compound  system  theory  remark  total energy of the corresponding bulk phase relative to the bulk m-phase (P21/c) [meV per cation]  vacuum level step across the film (positive-polarization side minus negative-polarization side) [eV]
slab model of the orthorhombic Pca21 HfO2 (111) surface (free-standing, 8 cation layers)  polar axis c, with 4 × (O replaced by 2 F) on each face per 45 Å² cell  r²SCAN on r²SCAN+rVV10 geometries  not checked against measurements  61.7  -2.36